Computed values

Task: estimate the r2SCAN+rVV10 result for ordered AgTe2I0.5Br0.5 (C2).
Answer: mass density 5.85 g cm⁻³, decomposition energy (negative if stable) 44 meV/atom and cohesive energy of the solid 2.56 eV/atom

Q: What does PBEsol+DMFT at 600 K, paramagnetic give for Fe1 Na2 S2 (Ibam) (double counting: following, kelvin: 600)?
A: The PM-phase electronic gap within DMFT is 1.5 eV, the largest PM-state long-lived site magnetic moment along one axis calculated with DMFT is 3.7 μB and the largest DMFT instantaneous local moment m_inst along the spin quantisation axis is 3.74 μB.

Q: What does r2SCAN give for Cu1 Gd1 I5 K1 (C2/c)?
A: The net magnetization is 0.88 μB per atom.

Q: What does PBE give for PrHBr2 (P63/mmc)?
A: The volume per atom is 28.5 A^3/atom.

Q: What does PBE give for ordered Na0.5Li0.5VCl3 (P312)?
A: The computed direct band gap is 1.60 eV.

Q: What does r2SCAN give for Ni7 Th2 (R-3m) (remark: the magnetic order is undecided)?
A: The net magnetization is 0.08 μB per atom.

Task: estimate the r2SCAN result for B3 H1 Na1 Nb1 (Cmcm).
Answer: modulus of rigidity 37 GPa and E 90 GPa

Q: What does HSE06 give for Cs3Zn4Sb5O18 (C2/m)?
A: The computed band-gap energy is 2.17 eV.